HSE gives Sn2SrAs2 (R-3m, rhombohedral) a theoretical band gap of 0.00 eV.

HSE gives Ca15TcO32 (I4/mmm, tetragonal) a theoretical band gap of 3.13 eV.